MS-PBEl run on Hf4N2AsS [P-6m2], on the lattice of Hf4C2AsS finished: density of states within about 0.2 eV of the Fermi level = 0.372 states/eV per atom
hybrid DFT (HSE06) run on MgIrRuMnC [Pmmm] (remark: not the ground state) finished: density of states within about 0.2 eV of the Fermi level = 0.224 states/eV per atom, spin polarisation near the Fermi level = -24.34 %, shear modulus (Hill average) = 90.97 GPa, Young's modulus (Hill average) = 235.5 GPa, largest spin moment on one atom = 3.688 μB, Poisson's ratio (Hill average) = 0.294
DFT (PBEsol) run on Pt₂Mo [Immm, No. 71], at 4 GPa finished: density of states within about 0.2 eV of the Fermi level = 0.591 states/eV per atom, mean Fermi velocity = 5.495 10⁵ m/s
mBEEF run on D019 WIr3 [P63/mmc], -1.6% biaxial strain in the (11-20) plane finished: density of states within about 0.2 eV of the Fermi level = 0.506 states/eV per atom
rSCAN run on MoCo4Ga3 [I4/mmm] finished: density of states within about 0.2 eV of the Fermi level = 0.364 states/eV per atom, spin polarisation near the Fermi level = 56.03 %, largest spin moment on one atom = 0.924 μB
OFR2 run on Ta3Cr5 [Cmmm], +3% uniaxial strain along [010] finished: density of states within about 0.2 eV of the Fermi level = 0.688 states/eV per atom, energy relative to the unstrained cell = 7.150 meV/atom, uniaxial stress, positive in tension = 5.767 GPa
DFT (PBEsol) run on TiBaP₂ [P4/nmm, No. 129] finished: density of states within about 0.2 eV of the Fermi level = 0.116 states/eV per atom
DFT (r2SCAN) run on IrTi [P4/mmm, No. 123], uniaxial ε_[110] = +1.6%, ε⊥ = 0 finished: density of states within about 0.2 eV of the Fermi level = 0.893 states/eV per atom, mean Fermi velocity = 4.388 10⁵ m/s, energy relative to the unstrained cell = 4.033 meV/atom, uniaxial stress, positive in tension = 5.108 GPa